DFT results

Calculations on the reaction In-O + H2S → In-SH + H-O of one molecule with one In-O bond in InGaZnO₄ glass (at one 2.12 Å bond picked as typical, with the attacked In bonded to 5 O, and the leaving O to 4 In at angles of 90°, 99° and 117° to the bond) with PBE0-D3(BJ) on r²SCAN+rVV10 geometries (remark: barely checked against measurements; a learned potential made the glass; other bonds change too; probably about 0.2 eV too low, to judge by coupled cluster on molecules; the search is unsure in glasses with a metal; the attacked bond doesn't fully break) yield a transition-state energy (relative to the free gas and the empty glass) of 3.77 eV.